Simulation summary

With r2SCAN meta-GGA, we obtain for Pd6SSn2 in P-62m, hexagonal a reflectance at 450 nm of 50 %, a reflectance at 550 nm of 56 %, a reflectance at 633 nm of 57 % and a reflectance at 650 nm of 59 %.
Calculations on Nb3Au2 in I4/mmm with r2SCAN meta-GGA yield a reflectance at 450 nm of 57 %, a reflectance at 550 nm of 57 %, a reflectance at 633 nm of 54 % and a reflectance at 650 nm of 54 %.
With r2SCAN meta-GGA, we obtain for CaGa2PdSi in Cmcm, orthorhombic a resistivity–mean free path product along the worst axis of 17.9 ×10⁻¹⁶ Ω m².
With r2SCAN meta-GGA, we obtain for the 99Ru Mössbauer spectrum of Y3RuN in Cmcm a δ_IS (Ru, rel. to Ru metal) of 0.01 mm/s, a quadrupole coupling eQV_zz at the Ru site of -0.37 mm/s, a V_zz at the Ru nucleus of -4.82 ×10²¹ V/m² and a quadrupole asymmetry parameter for ruthenium of 0.08.
Calculations on Ba3Mo2O18P4 in P-1, triclinic with r²SCAN+U yield an elastic stiffness C45 of -1.4 GPa, an elastic stiffness C46 of -3.5 GPa and an elastic stiffness C56 of 3.5 GPa.
Calculations on LaFe2Si2 in I4/mmm with r2SCAN meta-GGA yield a Re(ε) at 633 nm of 4.6 and an imaginary permittivity ε″ at 633 nm of 18.
Calculations on NaAg2ICl8 in P2/m with r²SCAN+rVV10 yield an E_form of -0.73 eV atom⁻¹.
With r2SCAN meta-GGA, we obtain for Ag5Ca4Si3 in Cm, monoclinic a closest Si–Si contact distance of 2.51 Å, a shortest Ag–Si distance of 2.57 Å, a shortest Ca–Ag distance of 3.06 Å and a shortest Ca–Si distance of 3.07 Å.
With r2SCAN meta-GGA, we obtain for BaMgMnS3 in Cmcm a shear modulus of elasticity of 27.0 GPa, a Young's modulus (Y) of 68.6 GPa, a negative ratio of transverse to axial strain of 0.27, a ρ of 3.82 g cm⁻³, a B of 50.1 GPa and an elastic anisotropy index Aᵁ of 0.59.
With r2SCAN meta-GGA, we obtain for Y6InAl in P4/mmm a calculated band-gap energy of 0.00 eV.
With r2SCAN meta-GGA, we obtain for AlAu6Ba2Bi in R-3m, rhombohedral a shortest Au–Al distance of 2.48 Å, a shortest Au–Bi distance of 2.96 Å and a shortest Ba–Au distance of 3.48 Å.
With r2SCAN meta-GGA, we obtain for SrRhGa5 in P4/mmm an elastic stiffness C11 of 145 GPa, an elastic stiffness C12 of 25.4 GPa, an elastic stiffness C13 of 39.2 GPa, an elastic stiffness C33 of 125 GPa, an elastic stiffness C44 of 48.3 GPa and an elastic stiffness C66 of 35.6 GPa.
Calculations on Ge2NiTi2 in C2/m, monoclinic with r2SCAN meta-GGA yield a compression modulus of 154 GPa.
With r2SCAN meta-GGA, we obtain for Zr2MoGa2 in P4/mbm a ρ of 7.67 g cm⁻³.
Calculations on Pt3Se8Ta2 in Pbam, orthorhombic with HSE06 hybrid DFT yield a calculated smallest direct band-gap energy E_g,dir of 1.31 eV, a calculated fundamental gap including spin–orbit effects of 1.14 eV and a calculated direct band gap with SOC of 1.21 eV.
Calculations on NO3Sr2Tc in Cmcm, orthorhombic with r2SCAN meta-GGA yield an effective mass of holes in the c direction of 0.24 m_e, a m*_h,b of 1.2 m_e and a hole effective mass along [100] of 11 m_e.
Calculations on indium sulfide (In2S3) in C2/m, monoclinic with r2SCAN meta-GGA yield a distance to the convex hull of 30 meV/atom, a cohesive energy E_c of 3.47 eV atom⁻¹ and a ρ of 4.52 g cm⁻³. As measured, In2S3 (I41/amd) has a cohesive energy of 3.45 eV per atom (heats of formation). As measured, In2S3 (β, I41/amd) has a density of 4.63 g/cm³ (300 K).
Calculations on Bi2Hf6Pd in P-62m, hexagonal with r2SCAN meta-GGA yield a shear modulus of elasticity of 61.5 GPa, a Young's modulus (Y) of 158 GPa, a negative ratio of transverse to axial strain of 0.29, a ρ of 13.4 g cm⁻³, a B of 123 GPa and an elastic anisotropy index Aᵁ of 0.18.
With r2SCAN meta-GGA, we obtain for Ca2Ir3MgSi4 in P-4m2, tetragonal a width of the hyperbolic frequency range of 0.00 eV and a ⟨ε_2^inter⟩ (800–2500 nm) of 45.
Calculations on TbCoSi2 in Cmcm with r2SCAN meta-GGA yield a g(E_F) of 0.44 per eV per atom.
With r²SCAN+rVV10, we obtain for C12H24CoN18O10 in P-1, triclinic a Co 3d orbital occupancy per atom of 7.2, a normalized first moment of the occupied Co 3d projected density of states about the VBM of -1.80 eV, a C 2p orbital occupancy per atom of 1.8, a normalized first moment of the occupied C 2p projected density of states about the VBM of -6.80 eV, an O 2p orbital occupancy per atom of 5.0 and a normalized first moment of the occupied O 2p projected density of states about the VBM of -5.31 eV.
With r²SCAN+U, we obtain for CrNbO6Sr2 in Fm-3m, cubic a density of states effective mass for electrons of 1.7 m_e, an effective density of states at the conduction band edge at 300 K of 5.7e+19 cm^-3, a gap to the next-higher conduction band in the same spin channel of 0.47 eV, an effective hole mass of 2.5 m_e, a m_h* (DOS) of 4.0 m_e and an effective density of states for holes at T = 300 K of 2e+20 cm^-3.
Calculations on AsC2InNb4 in P-6m2, hexagonal with r2SCAN meta-GGA yield an E_form of -0.63 eV atom⁻¹.
Calculations on C20H16 in P-1, triclinic with r²SCAN+rVV10 yield an electron effective mass along an axis tilted 9 degrees from [110] of 9.6 m_e, an electron effective mass at 5° from the normal to the ab plane of 20 m_e and an electron effective mass along an axis tilted 8 degrees from [1−10] of 27 m_e.